NbNi [P21/m] was studied in PET-OMat-S (machine-learned potential), where its incompressibility equals 183 GPa.
orthorhombic Bi2S2Se [Immm, No. 71] was studied in PET-OMat-S+D3(BJ) (machine-learned potential), where its incompressibility equals 36 GPa.
Within DFT (PBEsol), hexagonal HfZr2N3 [P-6m2, No. 187] is found to have an incompressibility of 269 GPa.
triclinic CsMgBeI5 [P1, No. 1] was studied in DFT (PBEsol), where its incompressibility equals 7 GPa.